H interstitial near the amorphous HfO2/amorphous In2O3 interface, on the a-HfO2 side, 2.1 Å from interface 1, bonds: 1 O at charge +1, 2 Hf and 1 In at charge -1; HISS (remark: one site in one model; one charge is only metastable; not converged with the cell's size; its depth differs with its charge; the same calculation in HSE06 missed its lab check); thermodynamic charge-state transition energy (+1/-1) measured from the valence band top of amorphous In2O3 4.21 eV